Formula & Case & Method & Remark & Molecular desorption activation energy from the local Arrhenius slope at 250 °C [eV] & Base-10 logarithm of the rate constant for desorption of the intact molecule in s⁻¹ at 150 °C & Base-10 logarithm of the rate constant for desorption of the intact molecule in s⁻¹ at 250 °C \\
\hline
a-HfO2 (6.7 OH/nm²) & (cyclopentadienyl)tris(dimethylamido)hafnium adsorbed on a full inhibitor layer of benzotriazole (bound by benzotriazole + OH* → C6H4N3* + H2O; 4.2 per nm²), lateral cell area: 1.19 nm² & transition-state theory on rev-vdW-DF2//r2SCAN+rVV10 & not checked against measurements; one patch of a glass that a learned potential made; with estimated vibrations & 0.72 & 10.6 & 12.2 \\